First-principles data

Within vdW-DF-C09, monoclinic ordered Mg0.2Cd0.4Hg0.4O (C2/m) (remark: doubtful: it includes the strain energy of another functional's geometry) is found to have a ΔE_mix vs. I4/m MgCd4O5 and I4/m MgHg4O5 of -7.380 meV per atom.